First-principles data

At the r2SCAN level, a (20-1) slab of silver plumbite (Ag2PbO2) (No. 15) (half a layer of PbO2 termination above 2 Ag, from the bulk band edges) shows an IP of 5.5 eV.
According to r2SCAN, the (102) surface of Cu4ZnFeGe2S8 (Amm2) (ending in ZnGeS2 over Cu2S2, from the bulk band edges) has an IP of 5.3 eV.
At the r2SCAN level, the (110) surface of Ca3AsN (Pm-3m) (ending in half a plane of Ca over CaAsN, from the bulk band edges) (remark: The ionisation energy lies outside the usual range, so it may be wrong) shows an IP of 1.7 eV.
According to r2SCAN, a (100) slab of CdSbS2Br (No. 12) (Sb termination above S, from the bulk band edges) has an IP of 5.6 eV.